Calculated properties

Calculations on MgS2 in C2/m with MACE-MPA-0 (machine-learned potential) yield a volume of 21 Å³ per atom.

Calculations on Fe2Pt3Ni3 in P4mm with MACE-MPA-0 (machine-learned potential) yield a bulk modulus of 224 GPa.